Task: estimate the HSE result for Ba2AgNbO6 (barium silver niobium oxide) [Fm-3m].
Answer: theoretical least direct gap 1.77 eV, density 6.77 g/cm³ and energy above competing phases 113 meV/atom

Q: What does r²SCAN give for InW2N5 (indium tungsten nitride) [Cc]?
A: The theoretical least direct gap is 1.32 eV.

Task: estimate the HSE result for SnSiS3 [C2/m].
Answer: theoretical least direct gap 2.23 eV and theoretical band gap with spin-orbit coupling 2.03 eV

Q: What does HSE give for Li3CuBeS3 (lithium copper beryllium sulfide) [Cm]?
A: The theoretical least direct gap is 3.45 eV.

Task: estimate the r2SCAN+rVV10 result for CrHfO5 [C2].
Answer: theoretical least direct gap 2.75 eV

Task: estimate the HSE result for intermetallic Cs3Au3Bi2 [Cmce].
Answer: theoretical least direct gap 1.65 eV and theoretical band gap with spin-orbit coupling 1.54 eV

Q: What does HSE give for BaReO3 [Pnnm]?
A: The theoretical least direct gap is 1.93 eV, the density is 7.21 g/cm³ and the energy above competing phases is -41 meV/atom.

Task: estimate the HSE result for MgPo [P6_3mc].
Answer: theoretical least direct gap 1.85 eV